* AlMoSr2O6 (space group Fm-3m): PBEsol+DMFT largest local d moment surviving at long times in the paramagnet 0.634 μB, largest instantaneous d-electron local moment 1.663 μB
* Pd13Rh2(001) slab (space group P-1), d_slab = 7.6 Å: r2SCAN meta-GGA (remark: doubtful) largest atomic spin magnetic moment 1.538 μB
* Mg4Cd6Se3STe6 (space group C2): SevenNet-0 (machine-learned potential) average volume per atom 32.5 Å^3/atom
* La2PdCuGe2 (space group P-6m2): r2SCAN+SOC ΔEf -0.88 eV per atom